HSE06 hybrid DFT run on La3PdAl3Si2 [P31m, trigonal], neutral Al-on-Si antisite defect, supercell of 27 atoms finished: near-Fermi-level density of states (DOS, window half-width ≈ 0.4 eV) = 0.371 states/eV per atom
MACE-MPA-0 (machine-learned potential) run on Mg3TaPd4 [P4/mmm, tetragonal] finished: formation energy per atom = -0.61 eV per atom
GFN1-xTB (tight binding) run on AgCu8 [C2/m] finished: atomic volume = 14.5 A^3/atom
PET-OMat-S (machine-learned potential) run on FeZn2Ga6 [P-62m, hexagonal] finished: atomic volume = 16.4 A^3/atom
r2SCAN+SOC run on TiCuSb [I4/mmm] finished: near-Fermi-level density of states (DOS, window half-width ≈ 0.4 eV) = 0.600 states/eV per atom
DFT (PBEsol) run on hexagonal InGaO3, Re substitutional on Ga, x_Re = 12.5% (remark: doubtful: the moment doesn't fit the electron count, so bands are partly filled on this k-mesh) finished: net μ_spin per cell = 3.434 Bohr magnetons, largest local spin magnetic moment μ_spin = 2.509 Bohr magnetons
r2SCAN meta-GGA run on SrPb2O2Cl2 [C2/m, monoclinic], free-standing 2D crystal, number of layers: 3 finished: IP = 6.16 eV
DFT (PBEsol) run on PdAsS [P213], (001) surface, 11.8 Å film finished: CBM depth below vacuum = 4.96 eV
HSEsol run on BaPdN [P4_2/mmc, tetragonal] finished: near-Fermi-level density of states (DOS, window half-width ≈ 0.4 eV) = 0.352 states/eV per atom
r2SCAN+SOC run on A15 V3Sb, In substitutional on Sb, site fraction 1/8 finished: near-Fermi-level density of states (DOS, window half-width ≈ 0.4 eV) = 0.884 states/eV per atom
DFT (PBEsol) run on Mo6Ag(010) surface [Fmmm, orthorhombic], 11.0 Å thick film finished: vacuum work function = 4.65 eV
DFT (PBEsol) run on Sr4Mg3Zn2 [C2/m, monoclinic] finished: atomic volume = 32.1 A^3/atom
r2SCAN+SOC run on TaNb2W2Mo(100) surface [Cmmm, orthorhombic], 9.6 Å thick film finished: near-Fermi-level density of states (DOS, window half-width ≈ 0.2 eV) = 1.108 states/eV per atom
HSE06 hybrid DFT run on Ca4BiTe2I [I4/mmm, tetragonal], Sn substitutional on Bi, site fraction 1/4 (remark: doubtful: it includes the strain energy of another functional's geometry) finished: substitution energy = 1.88 eV
PBEsol+D3(BJ) run on Cs2As2P [Fmmm, orthorhombic] finished: hole effective mass (harmonic mean over directions) = 0.488 m₀
HSE06 hybrid DFT run on HfNbSn [I4/mmm], (100) surface, 6.0 Å film finished: computed band gap = 0.00 eV
HSE06 hybrid DFT run on Ag2CuSnSe4 [I-4, tetragonal] finished: near-Fermi-level density of states (DOS, window half-width ≈ 0.2 eV) = 0.529 states/eV per atom
HSEsol run on MgZn3SSe3 [P3m1], (11-20) surface, 4.0 Å film finished: computed minimum direct band gap = 3.899 eV
PET-MAD-S 1.6 (machine-learned potential) run on Fr2Na3LiP2 [Pm, monoclinic] finished: formation energy per atom = -0.41 eV per atom
HISS run on CaY2Cu6 [P6/mmm], (10-10) surface, 18.8 Å film (remark: doubtful: it includes the strain energy of another functional's geometry) finished: specific surface energy = 1.22 J/m2
HISS run on CdZnS2(010) surface [Pmc2_1, orthorhombic], 13.8 Å thick film (remark: doubtful: it includes the strain energy of another functional's geometry) finished: specific surface energy = 0.46 J/m2
r2SCAN+D3(BJ) run on Li2B2SeS3 [C2, monoclinic] (remark: doubtful: it includes the strain energy of another functional's geometry) finished: energy of mixing ΔE_mix (reference states: LiBSe2 and LiBS2, both in space group I-42d) = 2.268 meV atom⁻¹
HISS run on wolframite-type MgMoO4 [P2/c], (001) surface, 9.8 Å film finished: CBM depth below vacuum = 4.39 eV
DFT-LDA run on BaZnAl3 [I-4m2], (100) surface, 13.4 Å film finished: computed band gap = 0.00 eV